Computed values

O on N's site in a stack of monoclinic HfO2(010) between TiN(001) electrodes with 7.5 more O per nm², located in the electrode at a distance of 4.4 Å from interface #1, CN = 6 (Ti), areal concentration 9.4×10¹³ cm⁻²
functional: LAK
remark: one site in one model; only its sign was checked against measurements
electron Schottky barrier shift (positive if the effective work function rises): -0.03 eV

Si replacing Hf in the TaN(001) / a-HfO<sub>2</sub> / TaN(001) stack, interface #1, 2.4 Å from the electrode's outermost atomic layer, first shell of 1 N and 6 O, 8.0×10¹³/cm²
functional: LAK
remark: one site in one model; includes a wider rearrangement of the stack; only its sign was checked against measurements
electron Schottky barrier shift (positive if the effective work function rises): -0.07 eV

Al substituting for Ti in an orthorhombic Hf<sub>0.5</sub>Zr<sub>0.5</sub>O<sub>2</sub> capacitor with TiN(111) electrodes and 5.6 additional O atoms per nm², outermost electrode layer at interface 1, site coordinated by 3 N + 3 O, 6.3×10¹³ cm⁻²
functional: DFT-r2SCAN
remark: one site in one model; the oxide holds a little charge at the Fermi level; only its sign was checked against measurements
electron Schottky barrier shift (positive if the effective work function rises): -0.04 eV

Al on Zr's site in a stack of monoclinic ZrO2(010) between TiN(001) electrodes, 2.4 Å from the electrode's outer plane at interface 1, at a site bonded to 1 N + 6 O, 9.2×10¹³ per cm²
functional: LAK
remark: one site in one model; only its sign was checked against measurements
electron Schottky barrier shift (positive if the effective work function rises): 0.13 eV

V_O in an W(110)/a-HfO<sub>2</sub>/W(110) stack with 6.2 extra O atoms per nm², interface #2, 1.4 Å from the electrode's outermost atomic layer, first shell of 1 Hf and 3 W, 8.8×10¹³/cm²
functional: DFT-HSE06
remark: one site in one model; only its sign was checked against measurements
electron Schottky barrier shift (positive if the effective work function rises): 0.12 eV

interstitial O in a stack of amorphous Al2O3 between TaN(001) electrodes, 1.8 Å from the electrode's outer plane at interface 2, 8.0×10¹³ per cm²
functional: LAK
remark: one site in one model; another form of the defect shifts it differently; only its sign was checked against measurements
electron Schottky barrier shift (positive if the effective work function rises): 0.05 eV

Hf-site La in an o-phase Hf<sub>0.5</sub>Zr<sub>0.5</sub>O<sub>2</sub> capacitor with W(001) top and bottom electrodes, 2.4 Å from the electrode surface plane at interface 1, coordinated by 6 O, 7.5×10¹³ cm⁻²
functional: DFT-HSE06
remark: one site in one model; includes another atom's leaving its site; only its sign was checked against measurements
electron Schottky barrier shift (positive if the effective work function rises): 0.06 eV

interstitial hydrogen in an amorphous HfO<sub>2</sub> stack between Ti<sub>3</sub>AlC(001) electrodes, depth in electrode 4.0 Å (from interface 1), sheet density 7.2×10¹³ cm⁻²
functional: DFT-PBEsol
remark: one site in one model; the oxide holds a little charge at the Fermi level; only its sign was checked against measurements
electron Schottky barrier shift (positive if the effective work function rises): 0.02 eV